DFT results

tetragonal V2TaO6 (P42/mnm) | r²SCAN | Fermi-level DOS including spin-orbit effects 0.33 per eV per atom | spin-orbit-corrected cohesive energy E_coh 6.59 eV per atom